Calculated properties

We ran HSE06 on a chromium atom occupying a nickel lattice site in 2H-barium nickel trioxide (space group P63/mmc, #194) (1 in 6) and found that its theoretical largest gap near EF is 2.769 eV, its theoretical ε(lowest unoccupied) − ε(highest occupied) is 2.769 eV, its net μ_spin per cell is 2 μ_B and its highest spin magnetic moment among all atomic sites is 1.736 μ_B.